First-principles data

| compound | space group | system | method | result |
|---|---|---|---|---|
| Cu<sub>3</sub>TiHf | P4/nmm | - | MACE-MPA-0 (machine-learned potential) | cell volume per atom 14.9 Å³ per atom |
| Ga<sub>2</sub>In<sub>3</sub>As<sub>2</sub>Sb<sub>3</sub> | Imm2 | neutral Ga vacancy (site 1 of 2), 30-atom cell, from the pure elements | MACE-MPA-0 (machine-learned potential) | formation energy E<sub>f</sub> 1.64 eV |